At the r2SCAN+rVV10 level, K2LiSbBr6 (space group R-3) shows a mean Bader charge (K) of 0.87 e, a mean Bader charge (Li) of 0.91 e, a mean Bader charge (Sb) of 1.45 e and a mean Bader charge (Br) of -0.68 e.
According to r2SCAN+rVV10, rhombohedral K4LaNp3S8 (potassium lanthanum neptunium sulfide) (space group No. 166) has a mean Bader charge (K) of 0.80 e, a mean Bader charge (La) of 1.89 e, a mean Bader charge (Np) of 1.88 e and a mean Bader charge (S) of -1.34 e.
At the r²SCAN level, monoclinic FrKSnO3 (francium potassium tin oxide) (space group No. 15) shows a mean Bader charge (Fr) of 0.85 e, a mean Bader charge (K) of 0.84 e, a mean Bader charge (Sn) of 2.37 e and a mean Bader charge (O) of -1.35 e.
According to r2SCAN+rVV10, Y6GaTe3S2 (space group C2/m) has a mean Bader charge (Y) of 1.68 e, a mean Bader charge (Ga) of -2.30 e, a mean Bader charge (Te) of -1.45 e and a mean Bader charge (S) of -1.70 e.
According to r2SCAN+rVV10, C10H24AlN3 (space group P-1) has a mean Bader charge (N) of -1.15 e, a mean Bader charge (H) of 0.00 e, a mean Bader charge (Al) of 2.37 e and a mean Bader charge (C) of 0.10 e.
According to r²SCAN, tetragonal ordered SrGa1.5Al2.5 (space group No. 115) has a mean Bader charge (Sr) of 1.35 e, a mean Bader charge (Ga) of -1.03 e and a mean Bader charge (Al) of 0.08 e.
At the r²SCAN level, hexagonal La2RhGe3 (lanthanum rhodium germanide) (space group No. 191) shows a mean Bader charge (La) of 1.55 e, a mean Bader charge (Rh) of -1.03 e and a mean Bader charge (Ge) of -0.69 e.
According to r²SCAN, tetragonal intermetallic BaMgPt (space group No. 129) has a mean Bader charge (Ba) of 1.13 e, a mean Bader charge (Mg) of 1.48 e and a mean Bader charge (Pt) of -2.60 e.
At the r²SCAN level, A15 Cr3Si shows a mean Bader charge (Cr) of 0.31 e and a mean Bader charge (Si) of -0.93 e.
At the r²SCAN level, rhombohedral intermetallic Cu8ZnIn3 (space group No. 160) shows a mean Bader charge (Cu) of -0.20 e, a mean Bader charge (Zn) of 0.31 e and a mean Bader charge (In) of 0.43 e.
According to r2SCAN+rVV10, monoclinic Tl2BaThSe4 (thallium barium thorium selenide) (space group No. 10) has a mean Bader charge (Tl) of 0.56 e, a mean Bader charge (Ba) of 1.42 e, a mean Bader charge (Th) of 2.22 e and a mean Bader charge (Se) of -1.19 e.
At the r²SCAN level, monoclinic intermetallic NbVNi4 (space group No. 12) shows a mean Bader charge (Nb) of 1.07 e, a mean Bader charge (V) of 0.99 e and a mean Bader charge (Ni) of -0.51 e.
At the r2SCAN+U level, orthorhombic Cu3Co9O16 (copper cobalt oxide) (space group No. 21) shows a mean Bader charge (Cu) of 1.22 e, a mean Bader charge (Co) of 1.50 e and a mean Bader charge (O) of -1.07 e.
At the r2SCAN+rVV10 level, HfZrSe6 (space group Pm) shows a mean Bader charge (Hf) of 2.04 e, a mean Bader charge (Zr) of 1.96 e and a mean Bader charge (Se) of -0.67 e.
According to r²SCAN, monoclinic Gd2SiO5 has a mean Bader charge (Gd) of 2.21 e, a mean Bader charge (Si) of 3.31 e and a mean Bader charge (O) of -1.54 e.
At the r2SCAN+rVV10 level, trigonal Mo3Te2S4 (space group No. 156) shows a mean Bader charge (Mo) of 1.09 e, a mean Bader charge (Te) of -0.26 e and a mean Bader charge (S) of -0.69 e.
At the r2SCAN+rVV10 level, orthorhombic Sr2InGeTe5 (space group No. 36) shows a mean Bader charge (Sr) of 1.49 e, a mean Bader charge (In) of 0.78 e, a mean Bader charge (Ge) of 0.45 e and a mean Bader charge (Te) of -0.84 e.
At the r²SCAN level, monoclinic intermetallic Pd5Ag6 (space group No. 12) shows a mean Bader charge (Pd) of -0.14 e and a mean Bader charge (Ag) of 0.12 e.
According to r²SCAN, tetragonal Pu2Ni4GaSi3 (plutonium nickel gallium silicide) (space group No. 115) has a mean Bader charge (Pu) of 1.45 e, a mean Bader charge (Ni) of -0.67 e, a mean Bader charge (Ga) of 0.11 e and a mean Bader charge (Si) of -0.12 e.
At the r²SCAN level, monoclinic intermetallic Y9Pt13 (space group No. 12) shows a mean Bader charge (Y) of 1.78 e and a mean Bader charge (Pt) of -1.23 e.
According to r2SCAN+rVV10, rhombohedral Pb2PoI2 (space group No. 166) has a mean Bader charge (Pb) of 0.84 e, a mean Bader charge (Po) of -0.70 e and a mean Bader charge (I) of -0.48 e.
At the r2SCAN+rVV10 level, monoclinic CsK2Np3S8 (cesium potassium neptunium sulfide) (space group No. 7) shows a mean Bader charge (Cs) of 0.82 e, a mean Bader charge (K) of 0.84 e, a mean Bader charge (Np) of 2.05 e and a mean Bader charge (S) of -1.08 e.
At the r²SCAN level, tetragonal Fe7Ge (iron germanide) (space group No. 139) shows a mean Bader charge (Fe) of 0.06 e and a mean Bader charge (Ge) of -0.45 e.
According to r²SCAN, Rb3V5O14 (space group P31m) has a mean Bader charge (Rb) of 0.90 e, a mean Bader charge (V) of 2.29 e and a mean Bader charge (O) of -1.01 e.
According to r²SCAN, FeCo2Ge2 (space group Pmma) has a mean Bader charge (Fe) of 0.31 e, a mean Bader charge (Co) of -0.15 e and a mean Bader charge (Ge) of 0.00 e.
According to r2SCAN+U, rhombohedral Sr4NiRe2O12 (strontium nickel rhenium oxide) (space group No. 166) has a mean Bader charge (Sr) of 1.67 e, a mean Bader charge (Ni) of 1.40 e, a mean Bader charge (Re) of 3.09 e and a mean Bader charge (O) of -1.19 e.
At the r²SCAN level, Nb12IrPt3 (space group Pmmm) shows a mean Bader charge (Nb) of 0.72 e, a mean Bader charge (Ir) of -2.25 e and a mean Bader charge (Pt) of -2.13 e.
At the r²SCAN level, Y2Pt6ZnB (space group R-3m) shows a mean Bader charge (Y) of 1.88 e, a mean Bader charge (Pt) of -0.76 e, a mean Bader charge (Zn) of 0.42 e and a mean Bader charge (B) of 0.40 e.
According to r²SCAN, orthorhombic Y3Rh4Ge4 (yttrium rhodium germanide) (space group No. 71) has a mean Bader charge (Y) of 1.79 e, a mean Bader charge (Rh) of -0.98 e and a mean Bader charge (Ge) of -0.36 e.
At the r²SCAN level, triclinic Ca2AgWO6 (calcium silver tungsten oxide) (space group No. 1) shows a mean Bader charge (Ag) of 0.99 e, a mean Bader charge (Ca) of 1.62 e, a mean Bader charge (W) of 3.10 e and a mean Bader charge (O) of -1.22 e.
At the r2SCAN+rVV10 level, monoclinic Ag(C4H4N2)(NO2) (space group No. 15) shows a mean Bader charge (Ag) of 0.61 e, a mean Bader charge (C) of 0.55 e, a mean Bader charge (O) of -0.63 e, a mean Bader charge (N) of -0.70 e and a mean Bader charge (H) of 0.13 e.
At the r2SCAN+rVV10 level, monoclinic Tl2CeBiS4 (thallium cerium bismuth sulfide) (space group No. 10) shows a mean Bader charge (Tl) of 0.60 e, a mean Bader charge (Ce) of 1.86 e, a mean Bader charge (Bi) of 1.35 e and a mean Bader charge (S) of -1.11 e.